Simulation summary

| Formula | Symmetry | Case | experimental value | Functional | Remark | ΔE$_{f}$ [eV per atom] |
|---|---|---|---|---|---|---|
| orthorhombic-I ZrO2 | Pbca | - | ZrO2 (monoclinic, P21/c): formation enthalpy -258.1 kcal/mol | DFT (PBEsol) | - | -3.6 |
| monoclinic MoSeTe | Cm, No. 8 | - | - | PBE+D3(BJ) | - | -0.5 |
| monoclinic ZrTiSe$_{4}$ | P2/m, No. 10 | - | - | DFT-LDA | doubtful: it includes the strain energy of another functional's geometry | -1.2 |
| monoclinic CaMgO$_{4}$ | P2$_{1}$/c, No. 14 | - | - | DFT (PBEsol) | - | -1.9 |
| cubic HfZr$_{3}$N$_{4}$ | Pm$\bar{3}$m, No. 221 | - | - | DFT (PBE) | - | -1.8 |
| orthorhombic TaMoSe$_{4}$ | Pmmn, No. 59 | two-dimensional structure, 1-layer-thick film | - | optB88-vdW | doubtful: it includes the strain energy of another functional's geometry | -0.6 |
| rhombohedral GST-124 | R3m, No. 160 | two-dimensional structure, 1-layer-thick film | - | PET-OMat-S (machine-learned potential) | doubtful: it includes the strain energy of another functional's geometry | -0.1 |
| orthorhombic HfZrCSi | Pmc2$_{1}$, No. 26 | - | - | MACE-MPA-0 (machine-learned potential) | - | -0.4 |